Calculated properties

We ran r2SCAN on HfPd5As (P4/mmm) and found that its N(EF) is 0.39 per eV per atom.

We ran r²SCAN+rVV10 on rhombohedral ordered Hg₀.₅Cd₀.₅Po (R3m) and found that its N(EF) is 0.010 per eV per atom.

We ran r2SCAN on tetragonal Cr-Mn-Co compound Cr₂MnCo₅ (I4/mmm) and found that its N(EF) is 0.85 per eV per atom.

We ran r2SCAN on rhombohedral ordered CsMg₀.₅Zn₁.₅F₆ (R-3m) and found that its N(EF) is 0.27 per eV per atom.

When Ta12Cr (R-3m) is calculated with r2SCAN, the N(EF) is 0.60 per eV per atom.

We ran r2SCAN on tetragonal Ir-Cu-Sn compound IrCuSn₄ (I4/mcm) and found that its N(EF) is 0.20 per eV per atom.

We ran r2SCAN on tetragonal copper gold antimonide CuAu₆Sb (P4/mmm) and found that its N(EF) is 0.31 per eV per atom.

We ran r2SCAN on cubic Hf-Rh-Ir-Zn compound HfRhIrZn (F-43m) and found that its N(EF) is 0.11 per eV per atom.

When spinel Co₂CuS₄ is calculated with r2SCAN, the N(EF) is 0.58 per eV per atom.

We ran r2SCAN on tetragonal Ba-Pd-Ga compound BaPd₄Ga₄ (I4/m) and found that its N(EF) is 0.30 per eV per atom.

When monoclinic La-Zn-In compound La₄Zn₃In₅ (Pm) is calculated with r2SCAN, the N(EF) is 0.48 per eV per atom.

We ran r2SCAN on Nb6MoRu (Pm-3) and found that its N(EF) is 0.88 per eV per atom.